Q: What does r²SCAN give for the (110) surface plane of silver copper sulfide (AgCuS) (Pnma) (terminated by Ag over Cu2S2)?
A: The surface energy per unit area is 0.32 J m-2.

Task: estimate the r2SCAN+rVV10 result for the (210) surface of rock-salt SrSe (Fm-3m) (ending in SrSe over SrSe).
Answer: half the trace of the surface stress tensor (tensile positive) 0.4 N/m